Computed values

Crystal, Space group, Case, Theory, Remark, Result
Ti4GaC3 MAX phase, -, "(0001) in-plane biaxial strain of +2%, no out-of-plane cell relaxation", PET-OMAD-S (machine-learned potential), -, "energy relative to the unstrained cell 12.41 meV/atom; mean in-plane stress, positive in tension 8.169 GPa"
Ga2Al2As3Sb, P3m1, -, r²SCAN, -, lattice constant a 4.083 Å; lattice constant c 13.46 Å; density 4.615 g/cm³; mean distance to the nearest neighbour 2.484 Å
TaMoFe4, "P-3m1, No. 164", -1.2% isotropic strain within the (0001) plane, GGA-PBEsol, doubtful, net magnetic moment 0.32 μB/atom
LiAuH2, R-3m, -, QSGW, -, calculated smallest direct gap 1.631 eV
B2 RhAl, Pm-3m, -1.5% biaxial strain in the (001) plane, GGA-PBEsol, -, calculated band gap 0.00 eV
Ba2AlPbS6, "P4/mmm, No. 123", -, BLYP, -, volume 28.3 Å³/atom
MgRh4In3, "Cmmm, No. 65", -, r²SCAN, -, formation energy -0.57 eV/atom
RuPd3Ge2Si2, P4mm, +0.75% biaxial strain in the (001) plane, GGA-PBEsol, -, net magnetic moment 0.06 μB/atom